crystal	case	theory	remark	result
an O vacancy near the interface of SiO2 on the polar faces of 4H-SiC	0.9 Å into the amorphous SiO2 from interface 1, the Si face, (0001), of 4H-SiC against SiO2, at a site bonded to 2 Si	HSE06	one site in one model	net spin moment (charge state +2) 0.00 μB; shortest distance across the vacancy, Si-Si (charge state +2) 4.43 Å
Sn on Ga's site with added H near the interface of amorphous SiO2 on amorphous InGaZnO4 (model 2)	3.9 Å into the amorphous InGaZnO4 from interface 1	HSE06	one site in one model	net spin moment (charge state +2) 0.00 μB